DFT results

| Compound | Space group | Case | experiment | Functional | Remark | Formation energy [eV/atom] |
|---|---|---|---|---|---|---|
| SnBaO2S | P4/mmm | - | - | RPBE | - | -1.51 |
| MoTaS2Se2 | P-6m2 | - | - | PBE+D3(BJ) | - | -0.86 |
| SnMgO3 | R32 | - | - | LDA | doubtful: it includes the strain energy of another functional's geometry | -2.47 |
| ScYO3 | P3m1 | - | - | MACE-MPA-0 (machine-learned potential) | - | -3.59 |
| Co3Ti3Ge2Si | P-6 | - | - | MACE-MPA-0 (machine-learned potential) | - | -0.66 |
| Ni5Ir3Ge2Si6 | Pm | - | - | PET-OMat-S (machine-learned potential) | - | -0.48 |
| Ge3Si3N8 | P3 | - | - | PBEsol | doubtful | -0.65 |
| SnZn3O4 | Cm | - | - | MACE-MPA-0 (machine-learned potential) | - | -1.36 |
| InSi2PO8 | I-4m2 | - | - | PBEsol | - | -1.76 |
| WReS2Se2 | P3m1 | - | - | vdW-DF-C09 | - | -0.53 |
| VN | P63mc | - | VN (Fm-3m): formation enthalpy = -217 kJ/mol (298 K) | MACE-MPA-0 (machine-learned potential) | doubtful: it relaxed to a cell whose proportions differ from the given one's by over 8% | -0.91 |
| MoK4CO6 | C2 | - | - | PBEsol | - | -1.64 |
| Fe2BiScO6 | R3 | FM ordering | - | MS2 | doubtful: it includes the strain energy of another functional's geometry | -1.92 |
| Hf2BiNaO6 | P4mm | - | - | PBEsol | - | -2.73 |
| La4Ti3O12 | R-3 | - | - | PBE | - | -3.33 |
| Sn4SSe2Te | Pm | - | - | PET-OMat-S (machine-learned potential) | doubtful: it includes the strain energy of another functional's geometry | -0.38 |
| Sn2Co2Tb | P4/nmm | - | - | PBE | - | -0.28 |
| AuCuHg2Si2 | F222 | - | - | MACE-MPA-0 (machine-learned potential) | - | 0.32 |
| ZrSi4CGe4 | Imm2 | - | - | r2SCAN+rVV10 | doubtful: it includes the strain energy of another functional's geometry | 0.11 |
| MgAuTa2 | Pmmm | - | - | MACE-MPA-0 (machine-learned potential) | - | 0.13 |
| VNa2Cs2O4 | C2/m | - | - | PBE+U | - | -1.81 |
| Zr3Co6Ga2 | Im-3m | - | - | PBE | - | -0.44 |
| Ta5NbC6 | P-3m1 | - | - | PBE | - | -0.65 |
| CuNi2Co | Cmmm | - | - | r2SCAN+rVV10 | doubtful: it includes the strain energy of another functional's geometry | 0.06 |